First-principles data

- Si6CGe5 (Cm), Ga substituting for Si (site 3 of 6), 1 in 18: PET-OMat-S (machine-learned potential) substitution energy 0.12 eV
- Mo (Im-3m), (110) surface, 11.2 Å film: MEAM (force field) surface energy 2.84 J/m² [experiment: Mo (bcc, Im-3m): mean surface energy = 2.2 J/m²]